DFT results

| crystal | symmetry | case | method | remark | result |
|---|---|---|---|---|---|
| CH$_{2}$OH_ads → CHOH_ads + H_ads on silicon-terminated TiSi$_{2}$(111) with the C54 structure | - | - | rev-vdW-DF2 | not checked against measurements | reaction energy relative to isolated adsorbed species, without coadsorbate interactions 0.43 eV |
| clean W(110) surface | - | chlorotrimethylsilane adsorbed, 1.13 nm² cell | RPBE//r²SCAN+rVV10 | not checked against measurements | adsorption energy for molecular (undissociated) adsorption, negative if favourable 0.26 eV |
| surface reaction SiH$_{2}$Cl_ads → SiHCl_ads + H_ads on CoSi$_{2}$(110), Co/Si termination | - | - | optB88-vdW//rev-vdW-DF2 | the same calculation in rev-vdW-DF2 missed its lab check | activation energy from the adsorbed reactant 0.11 eV |
| amorphous oxide of Ga and Zn in the atomic ratio 1:2 | - | Zn atom (bonded to 5 O at 1.90 to 2.40 Å), defect-free, quenched sample 1 | r2SCAN | such values missed their lab check; a learned potential made the glass | ⁶⁷Zn quadrupolar coupling constant C_Q -22.3 MHz; asymmetry η$_{Q}$ of the quadrupole coupling tensor 0.72 |
| Br adlayer on the mixed Hf/N-terminated HfN(100) surface | - | 1.03 nm² cell | rev-vdW-DF2 | not checked against measurements; lies above a mixture of thinner and denser layers in rev-vdW-DF2; the program warned about an electronic state | mean energy of formation per adsorbate from Br$_{2}$(g) at 6.8 per nm² -2.64 eV |
| HfO$_{2}$ in the tetragonal P42/nmc structure with Sc replacing 6.25% of the cations, charge-balanced by vacancies on 1.56% of the O sites | - | clamped to the polar phase's (111) plane at +2% biaxial strain, in its own lowest orientation, one quasi-random Hf30Sc2O63 cell | r²SCAN+rVV10 | the tetragonal cell is distorted, and is tetragonal only on average | mean q$_{B}$(Sc) 2.11 e; mean q$_{B}$(Hf) 2.73 e; mean q$_{B}$(O) -1.37 e |
| mercury–thallium neutral-atom pair in isolation | - | lowest electronic state found, relative to the separate atoms | scalar-relativistic MP2 | not checked against measurements; lacks spin-orbit coupling, which matters here | potential energy of interaction with the atoms 2 Å apart 5.497 eV; potential energy of interaction with the atoms 2.2 Å apart 2.010 eV; potential energy of interaction with the atoms 2.4 Å apart 0.553 eV; potential energy of interaction with the atoms 2.6 Å apart -0.028 eV; potential energy of interaction with the atoms 2.8 Å apart -0.233 eV |
| monoclinic hafnia | - | oxygen divacancy (V$_{\mathrm{O}}$–V$_{\mathrm{O}}$), charge 0, on the O site with 4 Hf at 2.14 to 2.25 Å, atom: O with 4 Hf at 2.11 to 2.29 Å, 2.5 Å from the defect | r²SCAN ΔSCF | such values missed their lab check | O 1s core-level shift relative to the same site in the perfect crystal 0.06 eV; O 1s core-level binding energy shift relative to the average over O sites in the perfect crystal 0.30 eV; initial-state component of the oxygen 1s XPS chemical shift, referenced to the same crystallographic site in the defect-free host 0.19 eV; final-state term of the O 1s CLS (referenced to the equivalent site in the defect-free bulk) -0.13 eV |
| molybdenum in place of an tungsten atom in amorphous WSi$_{2}$ | - | mean over sites | PBEsol on r²SCAN geometries | not checked against measurements; a learned potential made the glass; sites were chosen for an easy hop of the host's atom | E$_{bind}$ to an adjacent W vacancy (> 0 for attraction) 0.02 eV; vacancy-mediated migration barrier into an adjacent W vacancy 2.21 eV; vacancy-hop activation energy relative to W self-diffusion (migration barrier difference minus binding energy) -0.16 eV |
| manganese–strontium neutral-atom pair in isolation | - | lowest electronic state found, relative to the separate atoms | scalar-relativistic PBE0 | not checked against measurements | potential energy of interaction with the atoms 0.25 Å apart 9799.5 eV; potential energy of interaction with the atoms 0.3 Å apart 6497.0 eV; potential energy of interaction with the atoms 0.35 Å apart 4345.3 eV; potential energy of interaction with the atoms 0.4 Å apart 2986.1 eV; potential energy of interaction with the atoms 0.45 Å apart 2136.4 eV; potential energy of interaction with the atoms 0.5 Å apart 1571.3 eV |
| polar orthorhombic HfO$_{2}$ (space group 29) with a cation-site Sn fraction of 12.5% | - | stress-free, one quasi-random Hf28Sn4O64 cell, uniform polarization reversal with oxygen crossing the cation planes, through Pbcm | r2SCAN | not checked against measurements | ferroelectric switching energy barrier 179.8 meV per formula unit; total energy change on polarization reversal with the dopant configuration frozen 0.3 meV per formula unit; ferroelectric polarization P$_{s}$ along c, half of the total reversal 2P_s 73.8 μC cm⁻² |
| product complex of the gas-phase silylation Mo(CH2CHCH2)Cp(CO)2 + Si2H6 → Mo(SiH3)Cp(CO)2 + SiH3CH2CHCH2 | - | singlet | ωB97X-D3(BJ) | - | Mo-C bond length (bond that breaks during the reaction) 2.31 Å; Mayer bond order for the molybdenum–carbon bond that undergoes cleavage in the reaction 1.38; length of the Si-Si bond cleaved in the reaction 5.85 Å; Mayer BO for the Si-Si bond that undergoes cleavage 0.00; Mo–Si separation for the bond created by the reaction 2.54 Å; Mo-Si MBO (bond formed on reaction) 0.83 |
| free-standing (110) film of 5 cation layers cut from zinc blende (F-43m) AlN | - | indexed on a 4.4 × 4.4 × 4.4 Å cell, bare | r²SCAN+rVV10 | not checked against measurements | distance between cation planes 1 and 2, counting inward from the surface (average of top and bottom faces) 1.310 Å; distance between cation planes 2 and 3, counting inward from the surface (average of top and bottom faces) 1.586 Å |
| amorphous oxide with a metal composition of In:Ga:Zn = 1:2:1 | - | In atom (bonded to 6 O at 2.08 to 2.44 Å), defect-free, quenched sample 2 | r2SCAN | such values missed their lab check, which had only other elements; a learned potential made the glass | C_Q (e²qQ/h) of ¹¹⁵In 173 MHz; asymmetry η$_{Q}$ of the quadrupole coupling tensor 0.26 |
| O-covered Al$_{3}$Ta(110) surface with Al termination (atomic O adlayer) | - | 1.4 nm² cell | r²SCAN+rVV10//rev-vdW-DF2 | not checked against measurements; the surface itself rearranges; lies above a mixture of thinner and denser layers in rev-vdW-DF2; may be far too high, as forms that rebuild the surface were set aside | mean energy of formation per adsorbate from O$_{2}$(g) at 17.2 per nm² -4.28 eV |
| ruthenium | P6$_{3}$/mmc | step running along [1$\bar{2}$10] that results from misorientation towards (10$\bar{1}$0) on the (10$\bar{1}$1) surface, unreconstructed, terrace ending in a close pair of planes, one layer high, from the vicinal (40-43) surface with terraces 18.2 Å wide, lowest-energy edge termination in PBEsol, whose least coordinated atom is Ru with 8 neighbours | r²SCAN+rVV10 on rescaled PBEsol geometries | such dipoles came out smaller than the few measured ones | electric dipole moment of one repeat length of step (positive for work function change ΔΦ < 0) 0.067 D |